compound  case  functional  remark  0 K thermochemical threshold energy [eV]
H⁻ + Fe(CO)$_{2}$⁺ ion-pair channel of gas-phase FeH(CO)$_{2}$ under electron impact  -  r2SCAN-D4//ωB97X-D3(BJ)  not checked against measurements; a ground state's spin is unsure  8.49
electron-induced loss of a singly charged bromine cation from gas-phase GaHBr$_{2}$ leaving neutral GaHBr and 2 free electrons  -  ωB97M-V//ωB97X-D3(BJ)  not checked against measurements  15.35
gas-phase DEA channel MnBr(CO)$_{4}$ + e⁻ → MnBr(CO)$_{3}$⁻ + CO  -  r2SCAN-D4//ωB97X-D3(BJ)  not checked against measurements; the double hybrid and the other functionals disagree  -1.12
cleavage of the PH$_{2}$–vinyl bond upon electron attachment to the isolated molecule to give PH$_{2}$ and the C$_{2}$H$_{3}$⁻ anion  -  CCSD(T)//ωB97X-D3(BJ)  not checked against measurements  2.74
F⁻ + ReOF⁺ ion-pair channel of gas-phase ReOF$_{2}$ under electron impact  -  CCSD(T)//ωB97X-D3(BJ)  not checked against measurements; some of this molecule's thresholds have a large triples correction  11.17
the gas-phase dissociative electron attachment e⁻ + CuCl(OH) → Cu(OH) + Cl⁻  -  PBE0-D3(BJ)//ωB97X-D3(BJ)  not checked against measurements; the double hybrid and the other functionals disagree  -0.23
gas-phase ion-pair formation e⁻ + Ru(EtCp)Me → RuMe⁺ + EtCp⁻ + e⁻  -  r2SCAN-D4//ωB97X-D3(BJ)  not checked against measurements; a ground state's spin is unsure  9.69
gas-phase electron-impact dissociative ionization WF$_{5}$(NH$_{2}$) + e⁻ → NH$_{2}$⁺ + WF$_{5}$ + 2e⁻  -  r2SCAN-D4//ωB97X-D3(BJ)  not checked against measurements  14.62
the gas-phase dissociative electron attachment e⁻ + TeHEt → TeH + C2H5⁻  -  r2SCAN-D4//ωB97X-D3(BJ)  not checked against measurements  2.37
gas-phase ion-pair formation e⁻ + Zr(NMe2)2(OH) → Zr(NMe2)(OH)⁺ + NMe2⁻ + e⁻  -  ωB97M-V//ωB97X-D3(BJ)  not checked against measurements  9.10
electron-induced loss of a singly charged fluorine cation from gas-phase C$_{2}$F$_{5}$I leaving neutral CF$_{3}$CFI and 2 free electrons  parent molecule: pentafluoroiodoethane  CCSD(T)//ωB97X-D3(BJ)  -  22.18
the gas-phase dissociative electron attachment e⁻ + EtOH → OEt⁻ + H  parent molecule: ethanol  B2GP-PLYP-D3(BJ)//ωB97X-D3(BJ)  not checked against measurements  2.70